DFT results

[SG4] ordered Hf1.5Zr0.5Se3 in R-3 (remark: doubtful: it includes the strain energy of another functional's geometry): energy of mixing ΔE_mix (reference states: Hf2Se3 and Zr2Se3, both in space group R-3) = 2.167 meV/atom